Computed values

NaCeSe4 (P4/nbm, No. 125) | r2SCAN+rVV10 | average electron effective mass: 0.87 mₑ
BaVO3 (P1) | r2SCAN+U | dE_g/dP: -61.7 meV/GPa | calculated band gap volume deformation potential: 7.45 eV | calculated direct band gap deformation potential ∂E_g,dir/∂ln V: 6.86 eV | logarithmic volume derivative of the magnetic moment: 0.28 | K: 121 GPa